Computed values

compound, symmetry, method, mean atomic volume [Å³ per atom]
ThFe2Si2, I4/mmm, r2SCAN, 16.4